YLuV$_{2}$Se$_{8}$ (space group No. 82), (001) plane strained biaxially by +1.5% | DFT-r2SCAN | lowest ω$_{opt}$(Γ) (< 0 if imaginary) 50.06 cm⁻¹